Calculated properties

hexagonal BN, point defect Bi_B, with the pure elements as reservoirs | r²SCAN+rVV10 with HSE06 band edges (remark: not converged with the cell's size; not checked against measurements) | defect formation energy with E_F halfway between the VBM and CBM: 7.54 eV | favoured charge state with the Fermi energy at the middle of the band gap: 0.00 e
CH3N(C)CH2 on Ni-terminated δ-Ni2Si(100), indexed with b < a < c | rev-vdW-DF2 | net charge of the adsorbed species by Bader analysis: -0.42 e | ΔΦ (after minus before adsorption) at one adsorbate per 1.05 nm²: -0.53 eV | highest harmonic vibrational frequency of the adsorbate: 3062 cm^-1
HF-promoted aqueous-phase hydrolysis of the Si-O linkage in the SiF3-OSi(OH)3 cluster representing SiO2, 3 further explicit waters, etchant at 1 mol/L, associative path | r²SCAN-D4/SMD//B3LYP-D4 (remark: this method missed its lab check; the change with temperature is unreliable) | decadic logarithm of the Eyring–Polanyi rate per bond in s⁻¹ at 80 °C with etchant at 1 mol dm⁻³: 5.1
Al at the (11-23)[1-100] symmetric tilt grain boundary in hcp Ru, substituting for Ru, 3.63 solute atoms per nm² | DFT-r2SCAN | min. Al-Ru interatomic distance, d_min: 2.60 angstrom | Bader-analysis charge state of the aluminum solute (negative = electrons gained): 1.91 e | normal expansion relative to the clean grain boundary: 0.00 angstrom
the gas-phase dissociative ionization e⁻ + Ge(CH2tBu)Cl3 → GeCl3 + CH2tBu⁺ (rearranged) + 2 e⁻ | B2GP-PLYP-D3(BJ)//ωB97X-D3(BJ) (remark: not checked against measurements) | minimum energy thermochemically required for the reaction at 0 K: 9.77 eV
dimerized Si(100)-(2×1) surface saturated with one Cl atom per dimer atom, SiCl4 adsorbed, 1.18 nm² cell | r²SCAN+rVV10 | Δμ per cell on adsorption (positive for positive end outward): -0.02 e Å | ΔZPE for adsorption: 0.01 eV | ΔS_ads^harm at 250 °C, 1 bar: -145 J/(mol K)
anatase-phase TiO2 in which zirconium replaces 1 of the titanium atoms in 8 formula units, stress-free, space group P-42m, the ideal anatase cell's axes a ≤ b | r²SCAN+rVV10 (remark: this method missed its lab check) | soft-mode frequency (E ∥ a): 99 cm^-1 | ω_soft (E ∥ b): 99 cm^-1 | soft-mode frequency along the c axis: 306 cm^-1 | fraction of the a-axis ionic permittivity due to the soft mode: 0.32 | relative weight of the soft mode in the phonon part of the permittivity (E ∥ b): 0.32 | relative contribution of the soft mode to the lattice dielectric constant along c: 0.44
H-containing amorphous SiBCN (8 at.% H, simulated as Si28B24N54C8H10), reaction B-C + H2 → B-H + H-C of one molecule with one B-C bond, mean over 3 typical bonds | r²SCAN on r²SCAN+rVV10 geometries (remark: barely checked against measurements; the glass is a bond-switching model; this glass's gap and easiest reactions may be those of defects; probably about 0.2 eV too low, to judge by coupled cluster on molecules) | saddle-point energy (isolated molecule + pristine glass taken as zero): 2.14 eV | barrier height from the molecule's lowest-energy configuration adjacent to the bond: 2.00 eV
atomic Mo adsorbed on Si-terminated hexagonal MoSi2(10-11) | rev-vdW-DF2 (remark: this method missed its lab check) | formation energy, Mo(s) reference: 1.06 eV
NF3 adsorbed on bare AlN(10-10), coverage 1.08 per nm², reacted: split into N (on N) and 3 × F (on Al), 3 F-N bonds opened | r²SCAN+rVV10 (remark: not checked against measurements; other products may be lower) | E_ads for reactive adsorption from the gas phase (negative if exothermic): -10.72 eV
first transition state encountered when HF and H3O⁺ jointly cleave the Y-O bond of Y(OH)2(H2O)-OY(OH)2(H2O) (a cluster representing Y2O3) in aqueous solution, 3 further explicit waters, etchant at 1 mol/L, its parts already together, a path on which the metal first binds the new group; at this point: Y-F forms | B3LYP-D4/C-PCM | d(Y–O) for the bond to the leaving group: 2.236 angstrom | unsigned wavenumber of the imaginary mode: 112 cm^-1 | Y···F distance for the bond being formed: 2.878 angstrom | angle between the incoming and leaving groups at the reaction center: 75 degrees
gaseous SbCl5, name: antimony pentachloride | ωB97M-V//ωB97X-D3(BJ) (remark: not checked against measurements) | IE_v: 11.51 eV | adiabatic IE: 10.41 eV | EA (vertical): 2.49 eV | EA_ad: 3.60 eV | anion vertical detachment energy: 4.42 eV
amorphous Ga-Zn-O with Ga:Zn = 2:1, O atom (bonded to 3 Ga at 1.87 to 1.93 Å) (the higher in coupling of 2 such), defect-free, quenched sample 1 | LAK on r²SCAN geometries (remark: such values missed their lab check; a learned potential made the glass) | ¹⁷O quadrupolar coupling constant C_Q: 5.21 MHz
clean monoclinic HfO2(-111) surface, C atom (bonded to 2 H, O and C) of intact adsorbed EtOH, coverage 0.76 per nm² | PBEsol ΔSCF on r²SCAN+rVV10 geometries (remark: not checked against measurements) | core-level C 1s binding-energy shift (relative to C bonded to 2 H, O and C in gaseous EtOH): -0.52 eV
TiAl3 in I4/mmm, #139, point defect Va_Ti, D022 structure | DFT-PBEsol (remark: the same calculation in r2SCAN missed its lab check on diffusion in compounds) | basal-plane migration energy: 2.72 eV | basal-plane diffusion activation energy Q, E_f + E_m, stoichiometric composition at 300 °C: 4.19 eV
interstitial O2 in an amorphous In–Ga–Zn oxide with atomic ratio In:Ga:Zn = 1:4:1, charge -1, as a superoxide ion, with O bonded to Ga at 2.05 Å, Zn at 2.13 Å, and O bonded to Ga at 2.22 Å | DFT-r2SCAN (remark: a learned potential made the glass) | distance between the two bonded oxygen atoms: 1.315 angstrom | highest harmonic LVM wavenumber of the defect in a rigid host: 1212 cm^-1 | average net Bader charge on that O: -0.39 e
a-Al2O3 functionalized with OH at 7.2 groups/nm², Si atom (bonded to 2 H, and to O of the surface) of intact adsorbed SiH2, coverage 0.90 per nm² | PBEsol ΔSCF on r²SCAN+rVV10 geometries (remark: not checked against measurements; one small patch, and a learned potential made the glass; the surface is metastable, as it has a lower form; at best metastable, as a reacted form is lower; a bond of the surface opens) | ΔBE(Si 2p3/2) vs. gas-phase SiH2 (reference Si bonded to 2 H): -3.24 eV
Cu2O(100) with 5.6 bridging OH/nm² (model of native copper oxide), reaction O-H* + Hf(NMe2)4 → O-Hf(NMe2)3* + HNMe2 (Hf(NMe2)4 = tetrakis(dimethylamido)hafnium) at a full inhibitor layer of bis(dimethylamino)dimethylsilane (bound by SiMe2(NMe2)2 + H* → SiC4H12N* + C2H7N; 1.4 per nm²), less one molecule per cell,, 1.43 nm² cell | r²SCAN+rVV10 (remark: not checked against measurements; an unconfirmed saddle) | transition-state level, with the zero of energy at the separated reactants: -1.51 eV | ΔE‡ (from the adsorbed state): 0.04 eV
gas-phase HfCl3I fragmenting into HfCl3 and atomic iodine | CCSD(T)//ωB97X-D3(BJ) (remark: not checked against measurements) | D_0: 3.65 eV
SiCl4 adsorbed on bare Pd(111), coverage 0.95 per nm², reacted: split into SiCl3 (on Pd) and Cl (on Pd), 1 Si-Cl bond opened | vdW-DF2 (remark: the same calculation in r2SCAN+rVV10 missed its lab check; other products may be lower) | E_ads for reactive adsorption from the gas phase (negative if exothermic): -1.00 eV
hydroxylated (101) face of α-cristobalite SiO2 with 4.9 OH nm⁻² present as single silanols, band of the umbrella of CH3 bonded to Si (one mode per cell) at the reacting site after the step O-H* + SiMe2(NMe2)2 → O-SiMe(NMe2)2* + CH4, 1.6 nm² cell | rev-vdW-DF2 (remark: not checked against measurements; the product may have lower forms) | per-cell infrared absorption intensity for light polarized normal to the surface: 7.1 km/mol
t-phase Hf0.5Zr0.5O2 (space group P42/nmc) with 12.5 cation% Ce, clamped to the polar phase's (001) plane at 0% biaxial strain, in its own lowest orientation, one quasi-random Hf14Zr14Ce4O64 cell | r²SCAN+rVV10 | mean Born dynamical charge of Ce: 5.41 e | mean Born dynamical charge of Hf: 5.36 e | mean Born dynamical charge of Zr: 5.45 e | mean Born dynamical charge of O: -2.70 e
H_O (one H on an O site) in amorphous In-Ga-Zn oxide with In:Ga:Zn = 3:1:1, charge -1, with H bonded to In at 1.86 Å, Ga at 2.04 Å, In at 2.11 Å, and 2.35 Å from the nearest O | DFT-r2SCAN (remark: a learned potential made the glass; this method's wavenumbers just missed their lab check) | highest hydrogen mode frequency, harmonic: 1408 cm^-1 | Bader charge on H: -0.48 e
amorphous In-Zn oxide (In:Zn = 1:2), Zn atom (bonded to 5 O at 2.02 to 2.18 Å), defect-free, quenched sample 1 | LAK on r²SCAN geometries (remark: such values missed their lab check; a learned potential made the glass) | ⁶⁷Zn C_Q: 16.0 MHz